Computed values

D022 hafnium trialuminide(112) slab by GGA-PBE => surface energy per unit area 1.5 J/m^2
cubic FeHfSb in #216 by GGA-PBE => largest site-resolved magnetic moment 1.10 μB, spontaneous magnetization 0.20 T, absolute value of the spin polarization at EF 98 %, energy of the lowest non-ferromagnetic order relative to the ferromagnetic state 34 meV per magnetic atom
SrGa2 in Imma, (011) surface by RPBE => Ea(NH3(g) dissociative adsorption, RPBE) 0.47 eV, DFT-RPBE NH3 dissociation barrier relative to the adsorbed molecule 1.03 eV, NH3 dissociation TS energy (RPBE) 0.47 eV, RPBE molecular adsorption energy of NH3 -0.56 eV, RPBE dissociative adsorption energy of NH3 (adjacent fragments) -0.49 eV
monoclinic Al5CuNd3 in #10 by r²SCAN (remark: 4f moments left out) => magnetic moment per atom 0.0 μ_B/atom
trigonal PtPdSb2(10-10) slab in #164 by learned potential, on a structure that it relaxed and DFT didn't => MLIP adsorption energy of C (MLIP-relaxed structure, no DFT relaxation) 4.36 eV, MLIP adsorption energy of CH3 at the MLIP-relaxed geometry, without DFT relaxation 0.81 eV, MLIP-predicted ΔE_C* − ΔE_CH3* on a structure relaxed with the MLIP only 3.56 eV
Cu: the Cu(111) surface with 1 O and 1 Si added, structure eebff7 by r²SCAN => energy change from the start -0.21 eV
hexagonal AuNdO2 in #194 by r²SCAN (remark: 4f moments left out) => magnetic moment per atom 0.0 μ_B/atom
cubic Cd2AuAg in #225 by GGA-PBE => E_form -0.1 eV per atom